Relaxed structures from a DFT study of the (10-16)[1-210] symmetric tilt grain boundary in hcp Zr

They can include metastable forms and reference structures, such as a clean host or a free molecule. Learned potentials proposed many of the starting structures, and made any amorphous part.

One form of the boundary (Zr76), relaxed in r2SCAN:
76
Lattice="3.2451 0 0 0 17.632 0 0 0 31.4064" pbc="T T T"
Zr 3.089 4.158 0.129
Zr 3.059 13.76 0.687
Zr 1.33 6.817 1.271
Zr 1.481 16.528 1.383
Zr 3.139 9.558 1.571
Zr 3.132 1.602 2.295
Zr 1.544 4.241 2.691
Zr 1.29 11.939 2.949
Zr 3.112 14.769 3.537
Zr 1.737 8.611 3.933
Zr 1.498 17.409 4.33
Zr 0.122 5.965 4.709
Zr 1.95 3.127 5.308
Zr 1.694 13.066 5.569
Zr 0.108 10.428 5.974
Zr 0.105 0.746 6.685
Zr 1.762 7.716 6.874
Zr 1.93 15.64 6.995
Zr 0.186 4.952 7.564
Zr 0.158 12.98 8.133
Zr 1.739 2.435 8.683
Zr 1.763 10.265 8.746
Zr 0.181 17.251 9.383
Zr 0.148 7.6 9.617
Zr 1.766 14.672 10.276
Zr 1.772 4.923 10.371
Zr 0.146 11.916 10.985
Zr 0.133 2.281 11.413
Zr 1.774 9.252 11.842
Zr 1.776 17.201 12.122
Zr 0.134 6.539 12.545
Zr 0.147 14.539 12.981
Zr 1.773 3.898 13.586
Zr 1.765 11.782 13.688
Zr 0.15 1.221 14.342
Zr 0.176 9.205 14.581
Zr 1.765 16.188 15.22
Zr 1.739 6.389 15.272
Zr 0.156 13.474 15.832
Zr 0.186 3.872 16.39
Zr 1.915 10.815 16.974
Zr 1.764 1.104 17.086
Zr 0.106 8.074 17.274
Zr 0.113 16.03 17.998
Zr 1.701 13.391 18.394
Zr 1.955 5.693 18.652
Zr 0.133 2.864 19.24
Zr 1.508 9.021 19.637
Zr 1.747 0.224 20.033
Zr 3.123 11.667 20.412
Zr 1.295 14.505 21.012
Zr 1.551 4.566 21.273
Zr 3.137 7.204 21.677
Zr 3.14 16.886 22.388
Zr 1.483 9.916 22.577
Zr 1.315 1.992 22.698
Zr 3.059 12.68 23.267
Zr 3.087 4.652 23.836
Zr 1.483 7.367 24.449
Zr 1.506 15.198 24.386
Zr 3.064 0.381 25.086
Zr 3.097 10.033 25.32
Zr 1.479 2.96 25.979
Zr 1.473 12.709 26.074
Zr 3.099 5.716 26.688
Zr 3.112 15.351 27.116
Zr 1.471 8.38 27.545
Zr 1.469 0.431 27.825
Zr 3.112 11.093 28.248
Zr 3.098 3.093 28.684
Zr 1.472 13.734 29.289
Zr 1.48 5.85 29.391
Zr 3.095 16.411 30.046
Zr 3.069 8.427 30.285
Zr 1.481 1.444 30.923
Zr 1.506 11.243 30.975

One form of the boundary (Zr68), relaxed in r2SCAN:
68
Lattice="3.2451 0 0 0 17.632 0 0 0 28.1058" pbc="T T T"
Zr 1.777 1.444 0.439
Zr 1.822 11.068 0.917
Zr 0.205 4.082 1.642
Zr 0.158 13.822 1.623
Zr 1.72 6.844 1.886
Zr 1.762 16.505 2.573
Zr 0.134 1.483 3.006
Zr 0.384 9.262 3.213
Zr 1.786 12.078 3.773
Zr 3.163 6.019 4.271
Zr 0.149 14.709 4.603
Zr 1.54 3.34 4.932
Zr 2.866 0.455 5.615
Zr 3.173 10.396 5.837
Zr 1.523 7.779 6.304
Zr 1.521 15.691 6.949
Zr 3.098 5.033 7.173
Zr 2.932 12.96 7.267
Zr 1.41 2.307 7.858
Zr 1.461 10.314 8.417
Zr 3.124 17.406 8.938
Zr 3.111 7.587 9.04
Zr 1.431 14.571 9.631
Zr 1.468 4.941 9.936
Zr 3.094 11.988 10.575
Zr 3.079 2.277 10.669
Zr 1.486 9.228 11.239
Zr 1.486 17.266 11.645
Zr 3.079 6.575 12.178
Zr 3.083 14.514 12.345
Zr 1.46 3.897 12.907
Zr 1.463 11.942 13.296
Zr 3.1 1.262 13.849
Zr 3.129 9.097 13.924
Zr 1.468 16.188 14.492
Zr 1.423 6.564 14.97
Zr 3.087 3.81 15.676
Zr 3.04 13.55 15.695
Zr 1.525 10.788 15.939
Zr 1.483 1.127 16.625
Zr 3.111 16.149 17.059
Zr 2.861 8.37 17.266
Zr 1.459 5.554 17.826
Zr 0.082 11.613 18.324
Zr 3.096 2.923 18.656
Zr 1.705 14.292 18.985
Zr 0.379 17.177 19.668
Zr 0.072 7.236 19.89
Zr 1.722 9.853 20.357
Zr 1.724 1.941 21.002
Zr 0.147 12.599 21.226
Zr 0.313 4.672 21.32
Zr 1.835 15.325 21.911
Zr 1.784 7.318 22.469
Zr 0.121 0.226 22.991
Zr 0.134 10.045 23.093
Zr 1.814 3.061 23.684
Zr 1.777 12.691 23.989
Zr 0.151 5.644 24.628
Zr 0.166 15.355 24.722
Zr 1.759 8.404 25.292
Zr 1.759 0.366 25.698
Zr 0.166 11.058 26.231
Zr 0.162 3.118 26.398
Zr 1.785 13.735 26.96
Zr 1.782 5.69 27.349
Zr 0.145 16.37 27.902
Zr 0.116 8.535 27.977

One form of the boundary (Zr72), relaxed in r2SCAN:
72
Lattice="3.2451 0 0 0 17.632 0 0 0 29.6977" pbc="T T T"
Zr 2.254 0.937 0.223
Zr 2.244 10.59 0.483
Zr 0.576 3.617 1.135
Zr 0.624 13.319 1.358
Zr 2.246 6.237 1.97
Zr 2.248 15.903 2.245
Zr 0.634 8.935 2.709
Zr 0.652 1.117 2.918
Zr 2.248 11.639 3.447
Zr 2.131 3.667 3.976
Zr 0.615 6.353 4.696
Zr 0.616 14.265 4.661
Zr 2.306 17.026 4.894
Zr 2.271 9.072 5.394
Zr 0.62 11.623 6.036
Zr 0.311 1.842 6.172
Zr 2.385 4.763 7.03
Zr 0.898 16.318 7.305
Zr 0.725 7.502 7.545
Zr 2.483 13.579 7.82
Zr 1.312 10.658 8.678
Zr 1.003 2.807 8.814
Zr 2.597 0.256 9.456
Zr 2.562 8.21 9.956
Zr 1.006 5.449 10.189
Zr 1.007 15.169 10.154
Zr 2.737 12.483 10.874
Zr 2.619 2.823 11.402
Zr 0.97 9.933 11.932
Zr 0.989 0.119 12.141
Zr 2.62 7.087 12.605
Zr 2.622 15.053 12.88
Zr 0.999 4.502 13.492
Zr 1.046 12.433 13.715
Zr 2.624 1.774 14.367
Zr 2.613 9.753 14.627
Zr 0.991 16.695 15.072
Zr 1.001 7.042 15.332
Zr 2.669 14.015 15.984
Zr 2.622 4.314 16.207
Zr 0.999 11.396 16.819
Zr 0.998 1.729 17.094
Zr 2.611 8.697 17.558
Zr 2.593 16.515 17.767
Zr 0.997 5.993 18.296
Zr 1.115 13.965 18.825
Zr 2.629 3.367 19.51
Zr 2.63 11.279 19.545
Zr 0.939 0.606 19.743
Zr 0.974 8.56 20.243
Zr 2.625 6.009 20.885
Zr 2.934 15.79 21.021
Zr 0.861 12.869 21.879
Zr 2.347 1.314 22.154
Zr 2.521 10.13 22.394
Zr 0.762 4.053 22.669
Zr 1.933 6.974 23.527
Zr 2.242 14.825 23.662
Zr 0.648 17.376 24.305
Zr 0.683 9.422 24.805
Zr 2.238 2.463 25.003
Zr 2.239 12.183 25.037
Zr 0.508 5.149 25.723
Zr 0.626 14.809 26.251
Zr 2.275 7.699 26.781
Zr 2.256 17.513 26.99
Zr 0.625 10.545 27.454
Zr 0.623 2.579 27.728
Zr 2.246 13.13 28.341
Zr 2.199 5.199 28.563
Zr 0.621 15.858 29.215
Zr 0.632 7.879 29.476

One form of the boundary (Zr74), relaxed in r2SCAN:
74
Lattice="3.2451 0 0 0 17.632 0 0 0 30.4009" pbc="T T T"
Zr 1.83 14.531 0.62
Zr 2.403 4.629 0.719
Zr 0.769 7.263 1.323
Zr 0.767 17.302 1.705
Zr 1.133 10 2.486
Zr 2.94 12.665 2.587
Zr 2.44 2.163 2.699
Zr 0.874 4.975 3.593
Zr 2.5 15.509 3.643
Zr 2.554 7.753 3.981
Zr 0.905 0.197 5.019
Zr 0.953 13.425 5.133
Zr 2.573 10.776 5.263
Zr 2.515 2.947 5.478
Zr 2.535 5.852 6.482
Zr 0.92 8.487 6.569
Zr 2.58 15.438 6.924
Zr 2.547 0.992 7.836
Zr 0.984 12.375 7.765
Zr 0.897 3.7 8.078
Zr 2.584 9.782 8.862
Zr 0.998 6.911 9.268
Zr 0.923 16.487 9.369
Zr 2.568 13.911 10.057
Zr 2.571 4.402 10.506
Zr 1.087 1.597 10.773
Zr 0.942 11.355 11.005
Zr 2.595 8.593 11.617
Zr 2.562 16.618 12.018
Zr 0.998 6.086 12.548
Zr 0.924 13.959 12.828
Zr 2.803 3.227 13.132
Zr 2.518 11.323 13.705
Zr 0.899 0.648 14.126
Zr 0.885 8.565 14.425
Zr 2.497 15.589 15.041
Zr 2.555 5.901 15.181
Zr 1.415 3.101 15.82
Zr 0.842 13.003 15.919
Zr 2.476 10.369 16.524
Zr 2.479 0.33 16.906
Zr 2.112 7.632 17.686
Zr 0.305 4.967 17.788
Zr 0.805 15.469 17.9
Zr 0.746 2.123 18.843
Zr 2.371 12.657 18.793
Zr 0.691 9.879 19.182
Zr 2.34 17.435 20.22
Zr 2.292 4.207 20.334
Zr 0.672 6.857 20.464
Zr 0.73 14.685 20.678
Zr 0.71 11.78 21.682
Zr 2.325 9.145 21.77
Zr 0.666 2.194 22.124
Zr 2.261 5.257 22.965
Zr 0.698 16.64 23.037
Zr 2.348 13.932 23.279
Zr 0.661 7.85 24.062
Zr 2.247 10.721 24.469
Zr 2.322 1.145 24.57
Zr 0.677 3.721 25.258
Zr 0.674 13.23 25.707
Zr 2.159 16.035 25.973
Zr 2.303 6.277 26.205
Zr 0.65 9.039 26.818
Zr 0.683 1.014 27.218
Zr 2.247 11.546 27.749
Zr 2.321 3.673 28.028
Zr 0.442 14.405 28.332
Zr 0.727 6.309 28.905
Zr 2.346 16.984 29.327
Zr 2.36 9.067 29.625
Zr 0.748 2.043 30.242
Zr 0.69 11.731 30.382

The cleaved cell (Zr76), relaxed in r2SCAN:
76
Lattice="3.2451 0 0 0 17.632 0 0 0 44.4064" pbc="T T F"
Zr 1.778 0.763 7.016
Zr 1.775 8.955 7.314
Zr 0.154 15.865 7.652
Zr 0.152 6.31 7.969
Zr 1.776 13.006 8.451
Zr 1.777 3.397 8.717
Zr 0.154 10.386 9.388
Zr 0.156 0.777 9.576
Zr 1.777 7.691 10.172
Zr 1.776 15.598 10.225
Zr 0.156 5 10.796
Zr 0.153 12.965 11.122
Zr 1.782 2.393 11.795
Zr 1.775 10.279 12.113
Zr 0.156 17.306 12.543
Zr 0.15 7.58 12.909
Zr 1.778 14.636 13.365
Zr 1.769 4.894 13.62
Zr 0.153 11.96 14.194
Zr 0.162 2.229 14.537
Zr 1.776 9.252 15.114
Zr 1.78 17.17 15.266
Zr 0.141 6.524 15.798
Zr 0.162 14.508 16.115
Zr 1.803 3.857 16.753
Zr 1.779 11.779 16.923
Zr 0.167 1.18 17.496
Zr 0.152 9.201 17.846
Zr 1.783 16.149 18.345
Zr 1.74 6.366 18.489
Zr 0.159 13.455 19.041
Zr 0.214 3.839 19.551
Zr 1.79 1.095 20.238
Zr 1.79 10.825 20.269
Zr 0.095 8.051 20.5
Zr 0.156 16.054 21.103
Zr 1.792 13.467 21.608
Zr 2.014 5.614 21.83
Zr 0.163 2.789 22.425
Zr 1.554 8.807 22.896
Zr 1.768 0.127 23.2
Zr 3.191 11.519 23.43
Zr 1.165 14.45 24.216
Zr 1.542 4.488 24.465
Zr 3.134 7.09 24.956
Zr 3.114 16.834 25.564
Zr 1.447 9.845 25.742
Zr 1.305 1.915 25.898
Zr 2.982 12.561 26.419
Zr 3.07 4.55 27.042
Zr 1.481 15.104 27.502
Zr 1.472 7.278 27.669
Zr 3.041 0.302 28.275
Zr 3.076 9.946 28.469
Zr 1.458 2.88 29.202
Zr 1.422 12.618 29.216
Zr 3.079 5.62 29.91
Zr 3.092 15.32 30.227
Zr 1.455 8.301 30.728
Zr 1.444 0.367 31.03
Zr 3.069 10.976 31.429
Zr 3.078 3.04 31.895
Zr 1.466 13.652 32.277
Zr 1.457 5.777 32.612
Zr 3.077 16.339 33.275
Zr 3.079 8.39 33.554
Zr 1.455 1.344 34.199
Zr 1.449 11.08 34.184
Zr 3.08 4.155 34.837
Zr 3.081 13.764 35.007
Zr 1.456 6.792 35.657
Zr 1.456 16.383 35.948
Zr 3.076 9.691 36.384
Zr 3.077 1.618 36.772
Zr 1.458 12.32 37.065
Zr 1.456 4.158 37.391

The cleaved cell (Zr76, net moment 3.3 μB), relaxed in r2SCAN:
76
Lattice="3.2451 0 0 0 17.632 0 0 0 44.4064" pbc="T T F"
Zr 0.155 11.554 6.775
Zr 1.778 8.898 7.446
Zr 1.779 0.111 7.625
Zr 0.156 15.206 7.691
Zr 0.155 6.085 8.213
Zr 1.778 12.891 8.927
Zr 1.778 3.294 8.963
Zr 0.155 10.248 9.64
Zr 0.156 0.772 10.01
Zr 1.778 7.606 10.317
Zr 1.778 15.682 10.445
Zr 0.157 4.909 11.058
Zr 0.155 12.997 11.576
Zr 1.782 2.401 12.138
Zr 1.778 10.269 12.35
Zr 0.157 17.285 12.825
Zr 0.159 7.586 13.115
Zr 1.78 14.661 13.687
Zr 1.772 4.905 13.902
Zr 0.156 11.944 14.503
Zr 0.159 2.248 14.864
Zr 1.795 9.231 15.331
Zr 1.778 17.177 15.577
Zr 0.142 6.525 16.059
Zr 0.161 14.52 16.43
Zr 1.793 3.867 17.077
Zr 1.779 11.759 17.197
Zr 0.163 1.192 17.813
Zr 0.202 9.168 18.064
Zr 1.779 16.164 18.668
Zr 1.749 6.352 18.781
Zr 0.172 13.459 19.316
Zr 0.197 3.829 19.882
Zr 1.96 10.789 20.436
Zr 1.776 1.078 20.558
Zr 0.107 8.044 20.778
Zr 0.126 16.006 21.43
Zr 1.705 13.377 21.88
Zr 1.951 5.644 22.139
Zr 0.134 2.791 22.752
Zr 1.498 9.076 23.097
Zr 1.752 0.134 23.507
Zr 3.106 11.703 23.919
Zr 1.269 14.498 24.52
Zr 1.559 4.548 24.752
Zr 3.14 7.195 25.088
Zr 3.151 16.872 25.894
Zr 1.488 9.907 26.032
Zr 1.371 1.975 26.176
Zr 3.06 12.677 26.786
Zr 3.117 4.629 27.303
Zr 1.498 7.354 27.876
Zr 1.521 15.198 27.909
Zr 3.093 0.378 28.586
Zr 3.112 10.027 28.768
Zr 1.501 2.947 29.48
Zr 1.476 12.703 29.597
Zr 3.116 5.703 30.131
Zr 3.128 15.353 30.618
Zr 1.496 8.359 30.947
Zr 1.487 0.42 31.327
Zr 3.109 11.042 31.732
Zr 3.121 3.111 32.157
Zr 1.498 5.848 32.832
Zr 1.499 13.675 32.822
Zr 3.12 16.339 33.621
Zr 3.123 8.434 33.721
Zr 1.497 1.453 34.466
Zr 1.492 11.131 34.496
Zr 3.118 4.276 35.083
Zr 3.119 13.783 35.485
Zr 1.496 6.966 35.893
Zr 1.497 16.571 36.206
Zr 3.112 9.651 36.582
Zr 3.119 1.785 37.043
Zr 1.496 4.324 37.631
